Simulation summary

| formula | symmetry | method | K_0 [GPa] |
|---|---|---|---|
| L12 AgAu3 | Pm-3m | r2SCAN+rVV10 | 154 |